Computed values

| Crystal | System | Method | Remark | Formation energy relative to the as-built neutral site at charge 0 [eV] |
|---|---|---|---|---|
| a regular Si atom (as a self-trapping site) near the interface of nitrided SiO2 on Si(001) | 2.8 Å into the amorphous SiO2 from interface 1, at a site bonded to 2 N + 2 O, Fermi level at the VBM of Si | r2SCAN | one site in one model; not checked against measurements | 0.00 |
| regular Si atom (as a self-trapping site) near the interface of HfO2/SiO2 on Si(001) | 2.4 Å into the amorphous SiO2 from interface 1, the upper (001) face of Si against SiO2, at a site bonded to 4 O, Fermi level at the VBM of Si | r2SCAN | one site in one model; not checked against measurements | 0.00 |